crystal; space group; case; functional; remark; lowest stable charge [e]
c-silicon; -; substitutional zinc; r2SCAN with HSE06 band edges; a further charge may be stable; -2
antimonselite (antimony selenide); -; nitrogen atom occupying a selenium lattice site, at the 4c position, 3 × Sb at ⟨d⟩ = 2.87 Å; HSE06; "a further charge may be stable; not checked against measurements"; -1
ordered inverse spinel zinc orthostannate; P4_122; fluorine interstitial; DD-RSH-CAM; "a lower state may be missing; this method missed its lab check"; -1
In3AlAs4; P-43m; Bi on Al's site, an ordered alloy; r2SCAN+rVV10 with HSE06 band edges; -; 0.00
cubic scandium oxide; Ia-3; gold interstitial; HSE06; "a lower state may be missing; this method missed its lab check"; -1
tausonite (strontium titanate); -; molybdenum atom occupying a strontium lattice site; r2SCAN with HSE06 band edges; a further charge may be stable; 0.00
alpha-aluminum fluoride; -; selenium atom occupying a fluorine lattice site; HSE06; not checked against measurements; -1
cubic Al4Sb3As; P-43m; tin atom occupying an antimony lattice site, alloy with an ordered atomic arrangement; DD-RSH-CAM; this method missed its lab check; -1
GaAl3P4; P-43m; Sb on Ga's site, an ordered alloy; DD-RSH-CAM; a charge may not be stable; -1